Calculated properties

At the LDA (VWN) level, SnFe3Ge2 in #191 shows a density of states within about 0.2 eV of the Fermi energy of 1.158 states/eV per atom, a spin polarisation near the Fermi level of -54.33 % and a highest spin moment of any atom of 1.322 μ_B.
According to SCAN, PtAuNi2Si2 in #156 has a density of states within about 0.2 eV of the Fermi energy of 0.362 states/eV per atom.
At the DFT (PBEsol) level, Hf4C3N in P4/mmm shows a density of states within about 0.2 eV of the Fermi energy of 0.185 states/eV per atom, an arithmetic mean of the Voigt and Reuss shear moduli of 201.2 GPa, a Young's modulus (Voigt–Reuss–Hill average) of 479.0 GPa, an elastic modulus C11 of 516.6 GPa, an elastic modulus C12 of 148.8 GPa and an elastic modulus C13 of 110.1 GPa.
At the v2-sregTM level, CaCu4In in #216 (uniaxial strain ε = -1.5% along [001]) shows a density of states within about 0.2 eV of the Fermi energy of 0.467 states/eV per atom.